First-principles data

Zr at the Cu(111)/Ru(0001) coincidence interface, most favourable solute site, one atom per 0.72 nm² of interface, 13:12 surface-cell matching, twisted by 16.1°, Ru lattice strained -2.7% and -2.7%
functional: r2SCAN
remark: an idealized interface, with no sites tried inside the Ru
nearest Ru neighbor distance of the Zr solute: 2.40 Å
nearest Cu neighbor distance of the Zr solute: 2.65 Å
Bader charge on the Zr solute atom: 1.53 e
Voronoi volume VV of solute Zr: 14.2 Å^3